First-principles data

crystal, space group, case, functional, result
CoNi3 intermetallic, No. 139, -, DFT (PBEsol), wavenumber of the lowest-lying optical phonon at the Brillouin zone centre (negative if imaginary) 217.5 cm-1
ordered Cd0.8Hg0.2S0.4Se0.6, No. 160, -, DFT (PBEsol), wavenumber of the lowest-lying optical phonon at the Brillouin zone centre (negative if imaginary) 20.12 cm-1
bixbyite In2O3, Ia-3, "+3% biaxial strain in the (111) plane, other dimensions held", DFT (PBEsol), wavenumber of the lowest-lying optical phonon at the Brillouin zone centre (negative if imaginary) 95.51 cm-1
HfNiAg intermetallic, No. 107, -, DFT (PBEsol), wavenumber of the lowest-lying optical phonon at the Brillouin zone centre (negative if imaginary) 139.2 cm-1; phonon-limited in-plane resistivity ρab at 300 K 11.99 μΩ·cm; ρph(300 K) along c 17.34 μΩ·cm; electron-phonon interaction constant lambda 0.197; electronic mean free path at T = 300 K 12.15 nm
chromium boride (CrB2), No. 166, -, DFT (PBEsol), wavenumber of the lowest-lying optical phonon at the Brillouin zone centre (negative if imaginary) 279.0 cm-1
SrNiAuCd intermetallic, No. 160, -, HSE06 hybrid DFT, wavenumber of the lowest-lying optical phonon at the Brillouin zone centre (negative if imaginary) 67.55 cm-1
TaRu3 intermetallic, No. 194, -, r2SCAN meta-GGA, wavenumber of the lowest-lying optical phonon at the Brillouin zone centre (negative if imaginary) 48.29 cm-1
ordered Sn0.6Si0.4, No. 44, +0.5% axial strain in the [010] direction, DFT (PBEsol), wavenumber of the lowest-lying optical phonon at the Brillouin zone centre (negative if imaginary) 35.30 cm-1